Ge2Ir2Pr(100) (P4/nmm, tetragonal), 4.2 Å film
functional: PBEsol+SOC
magnetic moment per atom: 0.36 μ_B/atom

InRuZr6 (R-3, rhombohedral), neutral ruthenium vacancy, 32-atom cell
functional: optB88-vdW
N(E) within ~0.4 eV of E_F: 1.053 states/eV per atom

O4SiTi (F-43m, cubic), neutral titanium-on-silicon antisite, 24-atom cell
functional: r²SCAN+D3(BJ)
computed largest energy gap near the Fermi level: 4.425 eV
computed energy gap between occupied and unoccupied states: 4.425 eV

Co4Pd2Ni (R3m), (11-20) surface, 6.4 Å film
functional: r2SCAN
E_surf: 1.88 J m⁻²

Ba2Br2CN2 (C2/m, monoclinic)
functional: PBEsol
shear modulus (VRH average): 11.10 GPa
Hill Young's modulus E_H: 30.25 GPa
VRH Poisson's ratio: 0.363
aggregate compressional wave velocity V_P: 3.433 km/s
shear sound speed (polycrystalline): 1.594 km/s
Debye temperature from elastic constants: 180.9 K

MgHgSi2As4 (I-4)
functional: PBEsol
computed largest energy gap near the Fermi level: 0.710 eV
computed energy gap between occupied and unoccupied states: 0.710 eV

Cl3HfK (P63/mmc, hexagonal)
functional: r2SCAN
unit cell dimension a: 7.449 Å
cell length c: 5.362 Å
calculated density: 4.176 g cm⁻³
mean nearest-neighbour distance: 2.770 Å
average distance between Cl and its 2 nearest neighbours: 2.619 Å

Sn4S3Se4Te (R3m), neutral S vacancy, 24-atom cell, from the pure elements
functional: r2SCAN
formation energy: 1.56 eV

NbPt (P4/mmm, tetragonal), manganese on the niobium site, 1 in 16
functional: PBEsol
N(E) within ~0.4 eV of E_F: 0.646 states/eV per atom
spin polarization P close to the Fermi level: 2.23 %
total spin moment m_s of the cell: 2.293 Bohr magnetons
highest spin moment of any atom: 2.760 Bohr magnetons

Ni2Se3 (R-3c, rhombohedral), neutral nickel vacancy, 30-atom cell, Ni-rich
functional: HSE06
remark: doubtful: it includes the strain energy of another functional's geometry
formation energy: 1.44 eV

W3PN2 (P-62c)
functional: r2SCAN
N(E) within ~0.4 eV of E_F: 0.477 states/eV per atom

CoPd2(001) (C2/m, monoclinic), 5.9 Å film
functional: HSE06
computed band-gap energy: 0.00 eV